PBEsol ΔSCF on r²SCAN+rVV10 geometries run on bare NiSi(010), in the setting Pnma, whose b is the shortest axis, surface Ni atom (bonded to 4 Si, and to Ga of the adsorbate; 0.1 Å below the adsorbate-free surface's top heavy atom) beside reacted GaMe3 (split into CH3Ga (on Ni and Si) and 2 × CH3 (on Si)), coverage 0.89 per nm² (remark: its lab check passed, but had no case like this; the thin slab distorts; the surface is metastable, as it has a lower form; other products may be lower) finished: Ni 2p3/2 core-level shift with respect to the substrate line = -0.54 eV